Calculated properties

ScGaAlInN4 in Pm, Cd substituting for Sc, 1 in 4; DFT (PBEsol); computed maximum bandgap in the neighbourhood of the Fermi energy 1.432 eV; computed energy separation between the highest filled and lowest empty states 0.000 eV
Bi2 Ga1 Hf2 Ta1 Zr3 in Amm2; WC; computed VBM–CBM gap 0.00 eV
In2 Nb3 Rh4 V1 in Amm2; vdW-DF-cx (remark: doubtful: it includes the strain energy of another functional's geometry); V2Rh2In–Nb2Rh2In mixing energy (I4/mmm endmembers as reference) 21.55 meV/atom
Au2 Rh1 Sr8 in C2/m, Ag_Au, substitution level 1/6; PET-MAD-S 1.6 (machine-learned potential); energy of substitution 1.23 eV
Ba2 Ca1 Se4 Sr1 in P2/m, Va_Se^× (next to 3 Ba, 1 Ca and 2 Sr), 32 atoms per supercell; DD-r²SCANH; largest local magnetic moment (spin contribution) 0.024 μB
Ge1 Se1 Sn1 Te1(010) slab in R3m, t_film = 10.4 Å; HISS (remark: doubtful: it includes the strain energy of another functional's geometry); specific surface energy 0.26 J m-2
ordered InP0.8Sb0.2 in Cm; HSE06 hybrid DFT; computed VBM–CBM gap 0.72 eV
Ag3Sn in P63/mmc; r2SCAN meta-GGA (remark: doubtful: the k-mesh, or the interpolation on it, may be too coarse); unit-cell parameter a 6.025 angstrom; c-axis lattice parameter 4.804 angstrom; mean NN distance 2.955 angstrom; vs measured: a = 2.98 Å (hcp)
Cu2WO4 in P-1, Be substituting for Cu (site 1 of 5), 1 in 8; r2SCAN meta-GGA (remark: doubtful: the result may have an error that comes from the set-up or the analysis); largest local magnetic moment (spin contribution) 0.361 μB
Mn1 Nb5 in P4/mmm; BEEF-vdW; density of states within about 0.4 eV of the Fermi energy 1.010 states/eV per atom
Al1 Cu1 Pt1 Zr1(110) slab in F-43m, t_film = 6.7 Å; DFT (PBEsol); density of states within about 0.2 eV of the Fermi energy 0.690 states/eV per atom
C1 N4 Nb2 Ti3 in I4mm; HSE06 hybrid DFT; density of states within about 0.4 eV of the Fermi energy 0.310 states/eV per atom